Simulation summary

formula & system & theory & remark & log10 of the uptake rate on Ru(0001) over that on SiOCH (250 °C) & log10 of the uptake rate on Ru(0001) over that on SiOCH (350 °C) \\
\hline
bare Ru(0001) versus methylated amorphous SiO2 (a model of SiOCH), with 2.8 Si-CH3 and 1.4 OH per nm² & initial uptake of (2,4-dimethylpentadienyl)(ethylcyclopentadienyl)ruthenium after the inhibitor butanal (100 Pa; a layer with a one-molecule gap in each cell wherever it stays), precursor at 10 Pa & transition-state theory on rev-vdW-DF2//r²SCAN+rVV10 (no better than guessing on published processes) & this method missed its lab check on sticking probabilities; first steps on ideal surfaces, not a film's selectivity; one patch of a glass that a learned potential made; the slab may have a lower form; this approach missed its lab check on selectivity; uptake on Ru(0001) may be too high; uptake on SiOCH may be too low & 6.8 & 5.5 \\